Simulation summary

* amorphous mixed oxide of indium, gallium and zinc in the atomic proportions 1:3:2, H atom (neighbours Zn at 1.58 Å (which has 2 O), Ga at 1.83 Å (4 O); nearest O at 2.31 and 2.37 Å) at an O vacancy with one H 2.6 Å away (charge -1; as H on metal; the missing O was bonded to 1 Ga and 3 Zn; the metals nearest to the vacant site are Ga at 1.5 Å, Zn at 1.7 Å, Zn at 1.8 Å, Zn at 3.0 Å and Ga at 3.3 Å): r²SCAN (remark: such values missed their lab check, which had only other elements; a learned potential made the glass; metals trap two of the electrons, and in HSE06 such forms are almost never as stable as charge +1) quadrupole coupling C_Q of ²H 0.078 MHz, field-gradient asymmetry η 0.18
* amorphous In-Zn oxide (In:Zn = 2:1), H atom (neighbours In at 1.91 Å (which has 3 O), In at 1.93 Å (5 O); nearest O at 2.67 and 2.69 Å) at an O vacancy with one H 2.5 Å away (charge -1; as H on metal; the missing O was bonded to 4 In; the metals nearest to the vacant site are In at 1.6 Å, In at 1.9 Å, In at 2.4 Å, In at 2.6 Å and Zn at 3.6 Å): LAK on r²SCAN geometries (remark: such values missed their lab check, which had only other elements; a learned potential made the glass; it may ionize in a larger cell; metals trap two of the electrons, and in HSE06 such forms are almost never as stable as charge +1) quadrupole coupling C_Q of ²H 0.042 MHz, field-gradient asymmetry η 0.43
* amorphous form of InGaZnO4, H atom (of a hydroxyl; nearest O at 0.983 and 1.73 Å; its O has In at 2.15 Å (which has 5 O), In at 2.20 Å (6 O)) at an O vacancy holding two H (charge 0; as one H on metal and a hydroxyl; the missing O was bonded to 3 In; nearest metals In at 2.0 Å, In at 2.2 Å, In at 2.3 Å, Zn at 3.0 Å and In at 3.2 Å): r²SCAN (remark: such values missed their lab check, which had only other elements; a learned potential made the glass; includes a lasting rearrangement of the glass) quadrupole coupling C_Q of ²H 0.230 MHz, field-gradient asymmetry η 0.06
* amorphous In-Ga-Zn oxide (In:Ga:Zn = 2:1:2), H atom (of a hydroxyl; nearest O at 0.970 and 2.46 Å; its O has Zn at 2.07 Å (which has 4 O), In at 2.27 Å (6 O), In at 2.37 Å (6 O)) at interstitial H (charge +1; as a hydroxyl; nearest metals Zn at 2.4 Å, In at 2.7 Å, In at 2.7 Å, In at 2.8 Å and Zn at 2.9 Å): HSE06 on r²SCAN geometries (remark: such values missed their lab check, which had only other elements; a learned potential made the glass) quadrupole coupling C_Q of ²H 0.295 MHz, field-gradient asymmetry η 0.02
* amorphous GaZnO_x (Ga/Zn = 5/1), H atom (neighbours Ga at 1.59 Å (which has 3 O), Ga at 1.78 Å (4 O); nearest O at 2.31 and 2.48 Å) at an O vacancy holding two H (charge 0; as two H on metals; the missing O was bonded to 3 Ga; nearest metals Ga at 1.7 Å, Ga at 1.9 Å, Ga at 2.0 Å, Ga at 3.2 Å and Zn at 3.2 Å): r²SCAN (remark: such values missed their lab check, which had only other elements; a learned potential made the glass; includes a lasting rearrangement of the glass) quadrupole coupling C_Q of ²H 0.102 MHz, field-gradient asymmetry η 0.12
* amorphous GaZnO_x (Ga/Zn = 1/2), H atom (of a hydroxyl; nearest O at 0.968 and 2.51 Å; its O has Zn at 2.05 Å (which has 4 O), Ga at 2.19 Å (5 O), Zn at 2.19 Å (5 O)) at interstitial H (charge -1; as a hydroxyl; nearest metals Zn at 2.5 Å, Zn at 2.6 Å, Ga at 2.7 Å, Zn at 2.7 Å and Ga at 2.7 Å): HSE06 on r²SCAN geometries (remark: such values missed their lab check, which had only other elements; a learned potential made the glass; metals trap two of the electrons, and in HSE06 such forms are almost never as stable as charge +1; includes a lasting rearrangement of the glass) quadrupole coupling C_Q of ²H 0.298 MHz, field-gradient asymmetry η 0.04
* amorphous mixed oxide of indium, gallium and zinc in the atomic proportions 1:4:1, H atom (neighbours Zn at 1.68 Å (which has 4 O), Ga at 1.73 Å (3 O); nearest O at 2.42 and 2.50 Å) at an O vacancy holding one H (charge -1; as H on metal; the missing O was bonded to 2 Ga and 1 Zn; nearest metals Ga at 1.5 Å, Ga at 1.5 Å, Zn at 2.1 Å, Zn at 3.5 Å and Zn at 3.6 Å): LAK on r²SCAN geometries (remark: such values missed their lab check, which had only other elements; a learned potential made the glass; metals trap two of the electrons, and in HSE06 such forms are almost never as stable as charge +1) quadrupole coupling C_Q of ²H 0.060 MHz, field-gradient asymmetry η 0.41
* amorphous mixed oxide of indium, gallium and zinc in the atomic proportions 3:2:1, H atom (of a hydroxyl; nearest O at 0.985 and 1.85 Å; its O has Zn at 2.03 Å (which has 3 O), In at 2.23 Å (6 O)) at interstitial H (charge +1; as a hydroxyl; nearest metals Zn at 2.4 Å, In at 2.6 Å, Zn at 2.8 Å, Ga at 3.2 Å and Ga at 3.4 Å): r²SCAN (remark: such values missed their lab check, which had only other elements; a learned potential made the glass) quadrupole coupling C_Q of ²H 0.240 MHz, field-gradient asymmetry η 0.08
* amorphous In-Ga oxide (In:Ga = 2:1), H atom (of a hydroxyl; nearest O at 0.981 and 1.77 Å; its O has Ga at 1.90 Å (which has 5 O), In at 2.19 Å (5 O)) at interstitial H (charge -1; as a hydroxyl; nearest metals Ga at 2.3 Å, Ga at 2.4 Å, In at 2.6 Å, In at 2.8 Å and Ga at 3.0 Å): HSE06 on r²SCAN geometries (remark: such values missed their lab check, which had only other elements; a learned potential made the glass; it may ionize in a larger cell; metals trap two of the electrons, and in HSE06 such forms are almost never as stable as charge +1; includes a lasting rearrangement of the glass) quadrupole coupling C_Q of ²H 0.241 MHz, field-gradient asymmetry η 0.08
* amorphous InGaO_x (In/Ga = 1/5), H atom (neighbours Ga at 1.57 Å (which has 3 O); nearest O at 2.44 and 2.50 Å) at interstitial H (charge -1; as H on metal; nearest metals Ga at 1.6 Å, Ga at 2.3 Å, Ga at 2.4 Å, Ga at 2.9 Å and In at 3.2 Å): LAK on r²SCAN geometries (remark: such values missed their lab check, which had only other elements; a learned potential made the glass; usually not the lowest form at this charge) quadrupole coupling C_Q of ²H 0.084 MHz, field-gradient asymmetry η 0.09
* amorphous In2O3, H atom (neighbours In at 2.05 Å (which has 4 O), In at 2.08 Å (5 O), In at 2.44 Å (5 O); nearest O at 2.56 and 2.65 Å) at interstitial H (charge -1; as H on metal; nearest metals In at 2.0 Å, In at 2.1 Å, In at 2.4 Å, In at 2.8 Å and In at 3.3 Å): LAK on r²SCAN geometries (remark: such values missed their lab check, which had only other elements; a learned potential made the glass; usually not the lowest form at this charge) quadrupole coupling C_Q of ²H -0.025 MHz, field-gradient asymmetry η 0.59
* amorphous In-Ga-Zn oxide (In:Ga:Zn = 4:1:1), H atom (neighbours Zn at 1.64 Å (which has 4 O), In at 1.86 Å (4 O); nearest O at 2.44 and 2.53 Å) at interstitial H (charge -1; as H on metal; nearest metals Zn at 1.6 Å, In at 1.9 Å, Ga at 2.8 Å, In at 2.9 Å and Ga at 3.0 Å): LAK on r²SCAN geometries (remark: such values missed their lab check, which had only other elements; a learned potential made the glass; usually not the lowest form at this charge; includes a lasting rearrangement of the glass) quadrupole coupling C_Q of ²H 0.053 MHz, field-gradient asymmetry η 0.76
* amorphous GaZnO_x (Ga/Zn = 2/1), H atom (neighbours Ga at 1.67 Å (which has 5 O), Zn at 1.75 Å (4 O); nearest O at 2.42 and 2.44 Å) at interstitial H (charge -1; as H on metal; nearest metals Ga at 1.7 Å, Zn at 1.8 Å, Ga at 2.2 Å, Zn at 3.0 Å and Ga at 3.1 Å): LAK on r²SCAN geometries (remark: such values missed their lab check, which had only other elements; a learned potential made the glass; usually not the lowest form at this charge) quadrupole coupling C_Q of ²H 0.082 MHz, field-gradient asymmetry η 0.25
* amorphous InGaO_x (In/Ga = 3/1), H atom (of a hydroxyl; nearest O at 0.974 and 1.92 Å; its O has In at 2.13 Å (which has 6 O), Ga at 2.20 Å (5 O), In at 2.25 Å (6 O)) at interstitial H (charge +1; as a hydroxyl; nearest metals Ga at 2.2 Å, In at 2.6 Å, In at 2.6 Å, In at 2.7 Å and In at 2.7 Å): r²SCAN (remark: such values missed their lab check, which had only other elements; a learned potential made the glass) quadrupole coupling C_Q of ²H 0.265 MHz, field-gradient asymmetry η 0.03
* amorphous InZnO_x (In/Zn = 5/1), H atom (neighbours In at 1.78 Å (which has 4 O), In at 2.20 Å (4 O); nearest O at 2.59 and 2.85 Å) at an O vacancy holding one H (charge +1; as H on metal; the missing O was bonded to 3 In; nearest metals In at 2.1 Å, In at 2.3 Å, In at 2.4 Å, Zn at 3.1 Å and In at 3.8 Å): HSE06 on r²SCAN geometries (remark: such values missed their lab check, which had only other elements; a learned potential made the glass) quadrupole coupling C_Q of ²H 0.059 MHz, field-gradient asymmetry η 0.20
* amorphous GaZnO_x (Ga/Zn = 1/1), H atom (of a hydroxyl; nearest O at 0.974 and 2.02 Å; its O has Ga at 1.92 Å (which has 4 O), Ga at 1.95 Å (4 O)) at an O vacancy holding two H (charge +2; as one H on metal and a hydroxyl; the missing O was bonded to 2 Ga and 1 Zn; nearest metals Ga at 1.9 Å, Ga at 1.9 Å, Ga at 3.5 Å, Zn at 3.8 Å and Ga at 3.8 Å): HSE06 on r²SCAN geometries (remark: such values missed their lab check, which had only other elements; a learned potential made the glass; includes a lasting rearrangement of the glass) quadrupole coupling C_Q of ²H 0.266 MHz, field-gradient asymmetry η 0.10